DFT results

According to r2SCAN+D3(BJ), Mo3 S4 Se4 W1 (P3m1, no. 156) (under biaxial strain of -1% in the (0001) plane) has a cell length a of 3.202 angstrom, a unit cell dimension c of 25.45 angstrom, a crystallographic density D_x of 6.729 g/cm³, a ⟨d_NN⟩ of 2.449 angstrom, a shortest bond length from Mo to its first coordination sphere of 2.400 angstrom and a distance from molybdenum to the furthest atom in its first coordination sphere of 2.514 angstrom.